Computed values

Q: What does vdW-DF-C09 give for Ca4Pt2Pd (space group R-3m)?
A: The calculated electronic band gap is 0.00 eV.

Task: estimate the DFT-LDA result for Mo1 S3 Se1 W1 (space group P2/m).
Answer: calculated electronic band gap 0.82 eV

Q: What does r2SCAN+SOC give for a Pb substitutional on Ga in Fe1 Ga2 Zr6 (space group P-62m) (site fraction 1/6)?
A: The substitution energy is 0.45 eV.

Task: estimate the r2SCAN meta-GGA result for the (10-10) surface of Mg2IrAl3 (space group P63/mmc) (9.1 Å film).
Answer: work function 3.86 eV

Q: What does DFT (PBEsol) give for Mg3ZrAu2 (space group Pmc21)?
A: The bulk elastic modulus is 75 GPa.

Q: What does DFT (PBEsol) give for SrMg4Ag2 (space group P42/mnm)?
A: The bulk elastic modulus is 44 GPa.

Q: What does r2SCAN meta-GGA give for the In2 Sn7 (10-10) surface (space group P-31m) (thickness t = 4.9 Å) (remark: doubtful: the cells may differ in a second way, such as a distortion that only some of them made, so their differences needn't come from the stated change)?
A: The work function is 4.21 eV.

Task: estimate the r2SCAN+rVV10 result for Cd3 Ge2 Hg1 Te8 (space group C2) (remark: doubtful).
Answer: hole eff. mass (directional harmonic avg.) 0.277 mₑ

Task: estimate the r2SCAN+rVV10 result for the Cu1 Ni1 Si2 Zr1 (100) surface (space group I-4m2) (thickness t = 7.4 Å).
Answer: calculated electronic band gap 0.00 eV

Q: What does DFT (PBEsol) give for the Cu1 Mg4 Pt1 (100) surface (space group I422) (thickness t = 6.4 Å) (remark: doubtful)?
A: The DOS within ~0.2 eV of EF is 0.398 states/eV per atom.

Q: What does DFT-LDA give for Cu1 Pd2 Zr1 (space group I4/mmm)?
A: The DOS within ~0.2 eV of EF is 0.395 states/eV per atom and the average electron speed at the Fermi level is 5.137 10⁵ m/s.

Q: What does r2SCAN meta-GGA give for Mn3SiGe (space group R-3m)?
A: The calculated density is 6.121 g/cm³, the average nearest-neighbor distance ⟨dNN⟩ is 2.496 angstrom, the length of lattice vector a is 5.105 angstrom, the lattice constant c is 19.15 angstrom, the mean bond length at the Ge site for 6-fold coordination is 2.515 angstrom and the mean bond length at the Si site for 6-fold coordination is 2.544 angstrom.

Q: What does MVS give for Mn2 O7 Ta2 (space group C2/m) (remark: not the ground state)?
A: The calculated electronic band gap is 2.88 eV.

Task: estimate the AM05 result for Hg4Mg8TeS7Se4 (space group P3m1).
Answer: hole eff. mass (directional harmonic avg.) 0.277 mₑ

Task: estimate the r2SCAN meta-GGA result for the neutral Ni vacancy in Co3 Ni2 O8 (space group C2/m) (simulation box of 26 atoms) (remark: doubtful).
Answer: DOS within ~0.4 eV of EF 0.382 states/eV per atom, spin polarisation near the Fermi level -21.83 %, total magnetic moment per cell 8.739 μ_B and largest local magnetic moment (spin contribution) 1.484 μ_B

Q: What does DFT-LDA give for Ni1 Pt3 S4 (space group Fmmm) (remark: doubtful: it includes the strain energy of another functional's geometry)?
A: The formation energy from the elements is -0.47 eV atom⁻¹.

Task: estimate the r2SCAN meta-GGA result for the P2 Pd1 Rh1 Sr1 (100) surface (space group I-4m2) (thickness t = 4.1 Å).
Answer: DOS within ~0.2 eV of EF 0.599 states/eV per atom

Task: estimate the HSE06 hybrid DFT result for the Co2 Ge3 O8 (100) surface (space group C2/m) (thickness t = 14.3 Å).
Answer: ionisation energy 5.92 eV

Task: estimate the r2SCAN+SOC result for a Se substitutional on Te in Sb3 Sn4 Te1 (space group Cmmm) (site fraction 1/4).
Answer: DOS within ~0.4 eV of EF 0.453 states/eV per atom

Task: estimate the PET-MAD-S 1.6 (machine-learned potential) result for Al1 Ca1 H1 Si1 (space group P3m1).
Answer: volume per atom 17.4 Å3/atom

Q: What does r2SCAN meta-GGA give for Ge2 Si2 Sn1 (space group C2/m)?
A: The average electron effective mass is 0.12 mₑ.

Q: What does DFT (PBEsol) give for Pd substituting for Cu in 2H-CuAlO2 (space group P63/mmc) (1 in 8) (remark: doubtful: the moment doesn't fit the electron count, so bands are partly filled on this k-mesh)?
A: The total magnetic moment per cell is 0.875 μ_B and the largest local magnetic moment (spin contribution) is 0.263 μ_B.

Task: estimate the r2SCAN meta-GGA result for Cu1 Ga1 Pt2 (space group P4/mmm).
Answer: bulk elastic modulus 213 GPa

Q: What does PBEsol+DMFT give for Cr substituting for Nb in NbCo2 (space group Fd-3m) (1 in 8)?
A: The highest long-lived on-site d-electron moment in the paramagnetic (PM) phase is 2.778 μ_B and the max. instantaneous d moment is 3.237 μ_B.